Within OFR2, Hg2Zn3Se3STe (Pm) (remark: doubtful: it includes the strain energy of another functional's geometry) is found to have an energy of mixing from Hg2Zn3Se4Te and Hg2Zn3S4Te in the R3m structure of 1.430 meV/atom.